Calculated properties

| Compound | Symmetry | Method | Remark | Energy of mixing from BaSrHfS4 and PbSrHfS4 in the Cmmm structure [meV/atom] |
|---|---|---|---|---|
| Hf<sub>2</sub>Sr<sub>2</sub>PbBaS<sub>8</sub> | #38 | PBEsol | doubtful: the cell and its end members may not have kept one structure | -2.526 |